Relaxed structures from a DFT study of interstitial W inside the layer in free-standing monolayer 2H-MoS2

They can include metastable forms and reference structures, such as a clean host or a free molecule. Learned potentials proposed many of the starting structures, and made any amorphous part.

A slab (Mo36S72W, charge +1, net moment 1 μB), relaxed in rev-vdW-DF2:
109
Lattice="19.0201 0 0 -9.5101 16.4719 0 0 0 19" pbc="T T F"
S 0 2.2 7.75
S -7.603 15.37 7.749
S 7.606 15.371 7.749
S 3.183 1.837 7.948
S 6.355 1.838 7.919
S 9.511 1.835 7.919
S 12.667 1.838 7.919
S 15.838 1.837 7.948
S 4.77 4.583 7.919
S 7.931 4.578 7.918
S 11.091 4.578 7.918
S 14.252 4.584 7.919
S -1.617 4.651 7.926
S 1.619 4.651 7.926
S -3.176 7.34 7.916
S 0.001 7.349 7.914
S 3.178 7.341 7.916
S 6.345 7.318 7.919
S 9.511 7.314 7.918
S 12.677 7.318 7.919
S -4.74 10.049 7.915
S 4.742 10.05 7.916
S 7.926 10.049 7.919
S 11.096 10.049 7.918
S -1.579 10.068 7.917
S 1.582 10.068 7.917
S -6.289 12.744 7.925
S 6.292 12.745 7.926
S -3.144 12.797 7.914
S 0.001 12.806 7.917
S 3.147 12.797 7.914
S 9.511 12.796 7.948
S -4.672 15.547 7.926
S 4.675 15.547 7.926
S -1.563 15.552 7.915
S 1.565 15.552 7.916
Mo 0.002 -0.001 8.375
Mo 6.384 0.003 9.49
Mo 9.511 0.002 9.49
Mo 12.638 0.003 9.491
Mo -1.59 2.824 9.49
Mo 1.591 2.824 9.49
Mo 4.773 2.754 9.49
Mo 7.932 2.751 9.489
Mo 11.089 2.751 9.49
Mo 14.249 2.755 9.49
Mo 0.001 5.539 9.49
Mo 3.195 5.526 9.491
Mo 6.35 5.492 9.49
Mo 9.511 5.49 9.489
Mo 12.672 5.493 9.49
Mo 15.827 5.526 9.491
Mo -1.585 8.248 9.49
Mo 1.587 8.248 9.49
Mo 4.759 8.234 9.49
Mo 7.928 8.226 9.489
Mo 11.094 8.226 9.489
Mo 14.263 8.234 9.49
Mo 6.323 10.942 9.49
Mo 12.7 10.941 9.49
Mo -3.159 10.973 9.489
Mo 0.001 10.981 9.49
Mo 3.161 10.974 9.49
Mo 9.511 10.961 9.489
Mo -7.857 13.682 9.489
Mo -4.711 13.701 9.489
Mo -1.573 13.721 9.489
Mo 1.575 13.721 9.49
Mo 4.714 13.701 9.49
Mo 7.86 13.683 9.489
Mo -6.269 16.436 9.489
Mo 6.271 16.436 9.49
W 0.003 -0.001 10.621
S 3.185 1.837 11.031
S 15.836 1.838 11.031
S 9.511 12.794 11.03
S 6.356 1.838 11.061
S 9.511 1.835 11.06
S 12.666 1.838 11.061
S 4.771 4.583 11.061
S 7.931 4.578 11.06
S 11.09 4.578 11.06
S 14.251 4.584 11.061
S -1.616 4.651 11.054
S 1.618 4.651 11.054
S -3.176 7.341 11.064
S 0.001 7.349 11.066
S 3.178 7.341 11.065
S 6.346 7.317 11.06
S 9.511 7.314 11.06
S 12.676 7.318 11.06
S -4.739 10.049 11.064
S 4.742 10.049 11.064
S 7.926 10.048 11.061
S 11.096 10.048 11.06
S -1.579 10.068 11.063
S 1.582 10.068 11.063
S -6.288 12.745 11.054
S 6.291 12.746 11.054
S -3.144 12.797 11.065
S 0.001 12.806 11.062
S 3.146 12.797 11.066
S -4.672 15.546 11.054
S 4.675 15.546 11.054
S -1.563 15.552 11.064
S 1.565 15.552 11.064
S 0 2.195 11.251
S -7.607 15.372 11.251
S 7.611 15.374 11.251

A slab (Mo36S72W), relaxed in rev-vdW-DF2:
109
Lattice="19.0201 0 0 -9.5101 16.4719 0 0 0 19" pbc="T T F"
S 0 2.195 7.719
S -7.607 15.373 7.715
S 7.61 15.375 7.717
S 6.35 1.834 7.928
S 9.511 1.833 7.929
S 12.67 1.834 7.929
S -1.611 4.641 7.935
S 1.611 4.64 7.934
S 4.764 4.582 7.929
S 7.929 4.577 7.929
S 11.092 4.577 7.929
S 14.257 4.582 7.93
S -3.173 7.338 7.927
S 0.001 7.347 7.925
S 3.174 7.339 7.927
S 6.342 7.319 7.93
S 9.51 7.317 7.929
S 12.679 7.319 7.93
S -4.74 10.053 7.925
S -1.579 10.068 7.926
S 1.581 10.068 7.927
S 4.742 10.053 7.926
S 7.924 10.055 7.928
S 11.097 10.055 7.927
S -6.296 12.756 7.932
S -3.146 12.797 7.922
S 0.001 12.805 7.926
S 3.148 12.798 7.923
S 6.297 12.757 7.933
S -4.684 15.546 7.932
S 4.687 15.547 7.934
S -1.566 15.551 7.925
S 1.568 15.551 7.925
S 3.175 1.833 7.957
S 15.845 1.834 7.958
S 9.51 12.806 7.956
Mo 0.002 -0.001 8.358
Mo 6.377 -0.001 9.497
Mo 9.511 -0.001 9.498
Mo 12.644 -0.001 9.498
Mo 7.93 2.749 9.498
Mo 11.091 2.749 9.498
Mo -1.586 2.813 9.496
Mo 1.586 2.813 9.495
Mo 4.767 2.751 9.497
Mo 14.253 2.752 9.498
Mo -3.187 5.522 9.5
Mo 0.001 5.535 9.499
Mo 3.187 5.522 9.499
Mo 6.346 5.492 9.498
Mo 9.51 5.49 9.498
Mo 12.675 5.493 9.498
Mo -4.754 8.236 9.499
Mo -1.584 8.248 9.499
Mo 1.586 8.248 9.5
Mo 4.755 8.236 9.499
Mo 7.927 8.23 9.497
Mo 11.094 8.23 9.497
Mo -6.32 10.95 9.497
Mo -3.158 10.975 9.498
Mo 0.001 10.981 9.499
Mo 3.16 10.975 9.499
Mo 6.322 10.951 9.498
Mo 9.511 10.967 9.496
Mo -7.866 13.691 9.493
Mo -4.715 13.703 9.496
Mo -1.574 13.72 9.497
Mo 1.575 13.72 9.498
Mo 4.717 13.704 9.497
Mo 7.867 13.692 9.494
Mo -6.28 16.438 9.493
Mo 6.281 16.44 9.495
W -9.508 16.47 10.61
S 3.177 1.832 11.034
S 15.844 1.834 11.036
S 9.511 12.804 11.034
S 6.35 1.834 11.066
S 9.51 1.833 11.066
S 12.67 1.835 11.067
S -1.609 4.638 11.062
S 1.61 4.637 11.062
S 4.765 4.581 11.067
S 7.929 4.577 11.067
S 11.092 4.577 11.067
S 14.256 4.581 11.068
S -3.174 7.339 11.072
S 0.001 7.346 11.074
S 3.175 7.339 11.072
S 6.344 7.319 11.067
S 9.51 7.317 11.066
S 12.678 7.32 11.067
S -4.741 10.054 11.07
S -1.58 10.069 11.071
S 1.581 10.069 11.071
S 4.742 10.054 11.071
S 7.926 10.056 11.066
S 11.096 10.056 11.066
S -6.297 12.759 11.059
S -3.147 12.798 11.072
S 0.001 12.806 11.07
S 3.148 12.799 11.073
S 6.299 12.759 11.061
S -4.687 15.546 11.059
S 4.69 15.547 11.06
S -1.567 15.551 11.07
S 1.568 15.551 11.071
S 0 2.18 11.285
S -7.619 15.379 11.284
S 7.621 15.382 11.285

A slab (Mo36S72W, charge -1, net moment 1 μB), relaxed in rev-vdW-DF2:
109
Lattice="19.0201 0 0 -9.5101 16.4719 0 0 0 19" pbc="T T F"
S 7.548 15.344 7.683
S -7.616 15.404 7.741
S 0.017 2.153 7.753
S 6.357 1.836 7.931
S 9.514 1.832 7.933
S 12.672 1.831 7.93
S -1.603 4.637 7.928
S 1.613 4.638 7.931
S 4.768 4.587 7.931
S 7.932 4.581 7.931
S 11.097 4.579 7.932
S 14.264 4.577 7.933
S -3.17 7.337 7.929
S 0 7.343 7.928
S 3.172 7.339 7.928
S 6.343 7.324 7.932
S 9.513 7.323 7.932
S 12.682 7.323 7.932
S -4.739 10.056 7.929
S -1.581 10.067 7.929
S 1.575 10.065 7.93
S 4.733 10.051 7.929
S 7.922 10.062 7.931
S 11.096 10.067 7.933
S 6.279 12.747 7.935
S -6.291 12.764 7.929
S -3.148 12.799 7.927
S -0.004 12.802 7.93
S 3.136 12.792 7.926
S -4.682 15.55 7.933
S -1.567 15.549 7.928
S 1.561 15.546 7.929
S 4.668 15.539 7.937
S 3.191 1.841 7.953
S 15.853 1.822 7.958
S 9.505 12.826 7.959
Mo 9.448 16.419 8.334
Mo 11.094 2.749 9.499
Mo 14.257 2.744 9.497
Mo -1.586 2.828 9.495
Mo 1.615 2.821 9.495
Mo 4.777 2.757 9.499
Mo 7.935 2.751 9.499
Mo -3.177 5.521 9.501
Mo 0.002 5.53 9.5
Mo 3.187 5.525 9.5
Mo 6.35 5.497 9.499
Mo 9.515 5.495 9.499
Mo 12.68 5.494 9.499
Mo -4.751 8.238 9.501
Mo -1.584 8.247 9.502
Mo 1.584 8.246 9.502
Mo 4.751 8.235 9.501
Mo 7.927 8.236 9.499
Mo 11.098 8.237 9.499
Mo 6.311 10.946 9.501
Mo -6.316 10.96 9.501
Mo -3.158 10.975 9.502
Mo -0.003 10.978 9.503
Mo 3.151 10.971 9.503
Mo 9.505 10.98 9.497
Mo -7.845 13.689 9.495
Mo -4.716 13.706 9.5
Mo -1.575 13.719 9.502
Mo 1.567 13.715 9.503
Mo 4.7 13.695 9.501
Mo 7.838 13.692 9.496
Mo 6.266 16.422 9.496
Mo -6.259 16.458 9.495
Mo -3.128 16.47 9.501
Mo -0.002 16.469 9.502
Mo 3.123 16.467 9.502
W 9.452 16.422 10.622
S 3.192 1.842 11.043
S 15.851 1.825 11.035
S 9.506 12.822 11.033
S 6.357 1.837 11.068
S 9.514 1.834 11.068
S 12.673 1.833 11.068
S -1.601 4.633 11.07
S 1.612 4.633 11.066
S 4.768 4.586 11.067
S 7.933 4.581 11.067
S 11.097 4.58 11.066
S 14.263 4.576 11.065
S -3.171 7.336 11.073
S 0 7.341 11.075
S 3.172 7.337 11.075
S 6.345 7.323 11.067
S 9.514 7.323 11.066
S 12.68 7.322 11.067
S -4.741 10.056 11.073
S -1.582 10.066 11.075
S 1.575 10.065 11.075
S 4.734 10.05 11.075
S 7.925 10.062 11.067
S 11.094 10.067 11.064
S 6.282 12.749 11.065
S -6.293 12.767 11.071
S -3.149 12.8 11.076
S -0.005 12.802 11.075
S 3.137 12.792 11.079
S -1.568 15.549 11.075
S 1.561 15.547 11.076
S 4.672 15.541 11.064
S -4.686 15.551 11.065
S 0.018 2.136 11.246
S -7.631 15.412 11.259
S 7.565 15.354 11.317

A slab (Mo36S72W, charge -2, net moment 2 μB), relaxed in rev-vdW-DF2:
109
Lattice="19.0201 0 0 -9.5101 16.4719 0 0 0 19" pbc="T T F"
S 7.739 15.449 7.583
S 14.236 4.568 7.739
S -3.163 7.344 7.701
S 12.65 7.303 7.725
S 11.074 10.045 7.74
S -4.731 10.061 7.701
S -1.549 10.087 7.723
S 9.454 1.827 7.829
S 12.654 1.827 7.787
S 15.868 1.868 7.8
S 0.003 2.001 7.831
S 7.861 4.538 7.848
S -1.582 4.614 7.794
S 11.043 4.554 7.78
S 0.026 7.347 7.763
S 3.181 7.312 7.825
S 6.31 7.274 7.829
S 9.465 7.287 7.78
S 7.909 10.045 7.787
S 1.614 10.08 7.768
S 4.763 10.058 7.797
S -6.305 12.795 7.794
S -3.134 12.821 7.764
S 0.026 12.83 7.768
S 3.184 12.82 7.778
S 6.337 12.783 7.775
S 9.552 12.808 7.8
S -7.776 15.476 7.833
S -1.587 15.57 7.825
S 1.581 15.567 7.796
S 4.728 15.568 7.774
S 6.247 1.825 7.91
S 4.704 4.498 7.91
S 1.592 4.602 7.857
S -4.728 15.55 7.857
S 3.041 1.756 8.079
W 9.433 16.429 8.954
Mo 14.245 2.759 9.334
Mo 12.656 5.486 9.309
Mo 15.811 5.547 9.288
Mo 11.08 8.217 9.309
Mo 14.262 8.234 9.268
Mo -1.585 8.27 9.294
Mo 12.709 10.919 9.288
Mo -3.141 10.964 9.294
Mo 0.019 10.992 9.323
Mo 9.512 10.957 9.334
Mo 4.765 13.733 9.341
Mo 7.924 13.737 9.31
Mo 6.348 16.465 9.309
Mo 12.676 0.003 9.359
Mo 7.887 2.726 9.431
Mo 11.072 2.741 9.364
Mo -1.617 2.846 9.428
Mo 3.147 5.527 9.439
Mo 6.305 5.467 9.431
Mo 9.481 5.474 9.368
Mo -0.002 5.573 9.381
Mo 4.752 8.249 9.386
Mo 7.91 8.218 9.364
Mo 1.587 8.272 9.354
Mo 3.182 10.994 9.352
Mo 6.341 10.976 9.36
Mo -7.854 13.648 9.428
Mo -4.685 13.684 9.382
Mo -1.552 13.71 9.354
Mo 1.602 13.73 9.352
Mo -3.15 16.433 9.44
Mo 0.01 16.463 9.385
Mo 4.685 2.705 9.52
Mo 1.47 2.945 9.584
Mo -6.223 16.272 9.585
S 8.119 15.669 10.814
S 12.679 1.841 10.917
S 15.819 1.827 10.909
S 11.095 4.581 10.913
S 14.248 4.603 10.876
S -1.684 4.739 10.906
S 9.515 7.317 10.913
S 12.684 7.323 10.857
S -3.191 7.363 10.851
S -0.031 7.409 10.915
S -4.729 10.027 10.851
S 11.111 10.038 10.876
S -1.576 10.071 10.875
S 1.587 10.098 10.914
S 4.758 10.092 10.937
S 7.934 10.06 10.918
S -6.248 12.644 10.906
S -3.109 12.74 10.915
S 0.028 12.797 10.914
S 3.192 12.824 10.919
S 6.362 12.834 10.909
S 9.492 12.786 10.91
S 1.609 15.547 10.937
S 4.785 15.565 10.909
S 6.326 1.796 11.032
S 9.515 1.82 10.96
S 4.718 4.58 11.032
S 7.918 4.572 10.976
S 6.333 7.33 10.96
S 3.158 7.389 10.962
S -1.532 15.512 10.962
Mo 0.82 0.475 11.055
S 2.986 1.724 11.113
S 1.553 4.784 11.064
S -4.59 15.425 11.065
S -0.191 2.5 11.417
S -7.441 15.057 11.416
